{"formula": "MgGa2SnO6", "sg": "R3", "xc": "HSE06", "theoretical band gap Eg [eV]": 4.30}
{"formula": "SrSO4", "sg": "Cmcm", "xc": "HSE06", "theoretical band gap Eg [eV]": 7.72}
{"formula": "orthorhombic intermetallic SrMgPtZn2", "sg": "No. 44", "xc": "r2SCAN", "theoretical band gap Eg [eV]": 0.00}
{"formula": "monoclinic BSe2Th3", "sg": "No. 12", "xc": "r2SCAN+rVV10", "theoretical band gap Eg [eV]": 0.00}
{"formula": "monoclinic C16H18", "sg": "No. 14", "xc": "HSE06", "theoretical band gap Eg [eV]": 5.10}
{"formula": "VWPt14", "sg": "P4/mmm", "xc": "r2SCAN", "theoretical band gap Eg [eV]": 0.00}
{"formula": "Na2MnGeSe4", "sg": "I-4", "xc": "r2SCAN+rVV10", "theoretical band gap Eg [eV]": 1.51}
{"formula": "calcite-type GaBO3", "sg": "R-3c", "xc": "HSE06", "theoretical band gap Eg [eV]": 6.26}
{"formula": "C7H16B9N", "sg": "Cc", "xc": "HSE06", "theoretical band gap Eg [eV]": 3.45}
{"formula": "Zn3O(SO4)2", "sg": "P21/m", "xc": "HSE06", "theoretical band gap Eg [eV]": 5.62}
{"formula": "Cs3Am2Cl8", "sg": "P-1", "xc": "HSE06", "theoretical band gap Eg [eV]": 0.18}
{"formula": "Mg6CuGa", "sg": "I4/mmm", "xc": "r2SCAN", "theoretical band gap Eg [eV]": 0.00}
{"formula": "orthorhombic nickel titanium telluride (NiTiTe2)", "sg": "No. 53", "xc": "HSE06", "theoretical band gap Eg [eV]": 0.00}
{"formula": "CoReF6", "sg": "R-3", "xc": "HSE06", "theoretical band gap Eg [eV]": 3.97}
{"formula": "monoclinic silver rhodium fluoride (Ag3RhF7)", "sg": "No. 8", "xc": "HSE06", "theoretical band gap Eg [eV]": 0.24}
{"formula": "hexagonal manganese niobium selenide (MnNb3Se8)", "sg": "No. 187", "xc": "HSE06", "theoretical band gap Eg [eV]": 0.00}
{"formula": "triclinic intermetallic Pd7Au3In", "sg": "No. 1", "xc": "HSE06", "theoretical band gap Eg [eV]": 0.00}
{"formula": "rhombohedral potassium silver indium fluoride (K2AgInF6)", "sg": "No. 148", "xc": "HSE06", "theoretical band gap Eg [eV]": 3.96}
{"formula": "monoclinic barium copper chloride (Ba2CuCl6)", "sg": "No. 14", "xc": "HSE06", "theoretical band gap Eg [eV]": 2.88}
{"formula": "tetragonal intermetallic WPt5Cu2", "sg": "No. 139", "xc": "r2SCAN", "theoretical band gap Eg [eV]": 0.00}
{"formula": "orthorhombic intermetallic TaRh2", "sg": "No. 65", "xc": "r2SCAN", "theoretical band gap Eg [eV]": 0.00}
{"formula": "dzharkenite (FeSe2)", "xc": "HSE06", "theoretical band gap Eg [eV]": 1.58, "experiment": "FeSe2 (Pnnm): band gap = 0.9 eV"}
{"formula": "tetragonal hafnium palladium gallium antimonide (Hf2Pd2GaSb)", "sg": "No. 122", "xc": "HSE06", "theoretical band gap Eg [eV]": 0.63}
{"formula": "C13H9N3O2", "sg": "P21", "xc": "r2SCAN+rVV10", "theoretical band gap Eg [eV]": 1.93}
{"formula": "trigonal Cl9K3Sb2", "sg": "No. 164", "xc": "r2SCAN+rVV10", "theoretical band gap Eg [eV]": 2.32}
{"formula": "TiBrCl3", "sg": "Pmn21", "xc": "HSE06", "theoretical band gap Eg [eV]": 4.06}
{"formula": "triclinic potassium plutonium bromide (KPu2Br8)", "sg": "No. 2", "xc": "HSE06", "theoretical band gap Eg [eV]": 0.20}
{"formula": "monoclinic potassium lithium manganese nitride (KLiMnN2)", "sg": "No. 12", "xc": "HSE06", "theoretical band gap Eg [eV]": 0.00}
{"formula": "monoclinic magnesium gallium bromide (MgGa2Br8)", "sg": "No. 12", "xc": "HSE06", "theoretical band gap Eg [eV]": 4.24}
{"formula": "orthorhombic cerium copper plutonium sulfide (Ce2CuPuS5)", "sg": "No. 36", "xc": "r2SCAN", "theoretical band gap Eg [eV]": 0.07}
{"formula": "NaIn2CrCl6", "sg": "P21/c", "xc": "HSE06", "theoretical band gap Eg [eV]": 2.54}
{"formula": "C9H10ClNO", "sg": "P-1", "xc": "HSE06", "theoretical band gap Eg [eV]": 2.79}